When a (110) film of NbRuRhAl (about 8 Å thick, with Cu for the outermost Al) is calculated with TM, the density of states within about 0.2 eV of the Fermi level is 0.719 states/eV per atom. When the (11-20) surface of Co4Pd2Ni (space group R3m) (6.4 Å film) is calculated with PBEsol, the density of states within about 0.2 eV of the Fermi level is 1.134 states/eV per atom, the spin polarisation near the Fermi level is -69.45 % and the largest spin moment on one atom is 2.020 μB. When a Co$_4$Ga$_3$Ge(110) slab (space group P4/mmm) (6.0 Å thick) is calculated with HSE12, the density of states within about 0.2 eV of the Fermi level is 0.130 states/eV per atom, the spin polarisation near the Fermi level is 64.64 % and the largest spin moment on one atom is 1.840 μB. We ran HSE06 on the (11-20) surface of TiNbMo4Ru2 (space group R-3m) (8.8 Å film) and found that its density of states within about 0.2 eV of the Fermi level is 0.640 states/eV per atom. We ran r2SCAN+rVV10 on a BaNi$_2$Ga$_2$(100) slab (space group I4/mmm) (10.4 Å thick) and found that its density of states within about 0.2 eV of the Fermi level is 0.651 states/eV per atom. We ran r2SCAN on the (110) surface of TaMo3 (space group Fm-3m) (11.2 Å film) and found that its density of states within about 0.2 eV of the Fermi level is 0.707 states/eV per atom. When the (100) surface of SrCuRhSb2 (space group P4/nmm) (4.5 Å film) is calculated with WC, the density of states within about 0.2 eV of the Fermi level is 0.452 states/eV per atom. When the (100) surface of Pd$_2$Si (dipalladium silicide) (space group P4/nmm) (5.6 Å thick) is calculated with LDA, the density of states within about 0.2 eV of the Fermi level is 0.448 states/eV per atom. We ran SCAN+rVV10 on V2Mo3Cr4 (space group P-3m1) and found that its density of states within about 0.2 eV of the Fermi level is 0.503 states/eV per atom. When the (10-10) surface of MnCu4In (space group P63mc) (8.4 Å film) is calculated with HSE06, the density of states within about 0.2 eV of the Fermi level is 0.331 states/eV per atom and the spin polarisation near the Fermi level is -4.29 %. We ran optB88-vdW on RuRh$_4$Al$_5$ (space group P4/mmm) and found that its density of states within about 0.2 eV of the Fermi level is 0.222 states/eV per atom. We ran vdW-DF3-opt2 on a Ba$_8$CuGa$_2$(001) slab (space group C2/m) (15.0 Å thick) and found that its density of states within about 0.2 eV of the Fermi level is 1.181 states/eV per atom. When the (100) surface of BaAuAgGe2 (space group I-4m2) (4.6 Å film) is calculated with HSE06, the density of states within about 0.2 eV of the Fermi level is 0.571 states/eV per atom. We ran HSE06 on a LaPd$_2$Ga(10-10) slab (space group P6$_3$/mmc) (3.8 Å thick) and found that its density of states within about 0.2 eV of the Fermi level is 0.536 states/eV per atom. When IrPdSi$_2$ (space group P2$_1$/m) is calculated with PBEsol, the density of states within about 0.2 eV of the Fermi level is 0.230 states/eV per atom, the shear modulus (Hill average) is 87.04 GPa, the Young's modulus (Hill average) is 227.8 GPa, the Poisson's ratio (Hill average) is 0.308, the longitudinal speed of sound in a polycrystal is 5.541 km/s and the transverse speed of sound in a polycrystal is 2.916 km/s. When the (10-10) surface of ScIrGa (space group P-62m) (6.1 Å film) is calculated with PBEsol, the density of states within about 0.2 eV of the Fermi level is 0.584 states/eV per atom. We ran LDA on a Ti$_3$W$_4$(0001) slab (space group R-3m) (6.3 Å thick) and found that its density of states within about 0.2 eV of the Fermi level is 1.430 states/eV per atom. When Np$_2$Pd$_2$In (space group P4/mbm) is calculated with LDA (remark: not the ground state), the density of states within about 0.2 eV of the Fermi level is 3.580 states/eV per atom, the spin polarisation near the Fermi level is 83.79 % and the largest spin moment on one atom is 3.332 μB. When a Cr$_2$Rh$_3$Pt$_4$(100) slab (space group C2/m) (8.1 Å thick) is calculated with vdW-DF-cx (remark: not the ground state; doubtful), the density of states within about 0.2 eV of the Fermi level is 1.427 states/eV per atom, the spin polarisation near the Fermi level is 34.72 % and the largest spin moment on one atom is 3.116 μB. We ran HSE06 on an ordered TaNiGe$_{0.5}$Si$_{0.5}$(010) slab (space group Pmc2$_1$) (21.2 Å thick) and found that its density of states within about 0.2 eV of the Fermi level is 0.440 states/eV per atom. We ran WC on Au$_4$Cu$_3$ (space group I4/mmm) and found that its density of states within about 0.2 eV of the Fermi level is 0.288 states/eV per atom. We ran HSE06 on a MoAlSb(100) slab (space group I4mm) (3.4 Å thick) and found that its density of states within about 0.2 eV of the Fermi level is 0.266 states/eV per atom. We ran rev-vdW-DF2 on a Pd$_2$Te(001) slab (space group I4/mmm) (12.3 Å thick) and found that its density of states within about 0.2 eV of the Fermi level is 0.544 states/eV per atom. We ran HSE06 on a BaY$_3$Ru(10-10) slab (space group P6$_3$/mmc) (6.7 Å thick) and found that its density of states within about 0.2 eV of the Fermi level is 1.097 states/eV per atom.